First-principles data

r²SCANh gives ZnB2Se4 (I-4) an E_form of -0.36 eV/atom.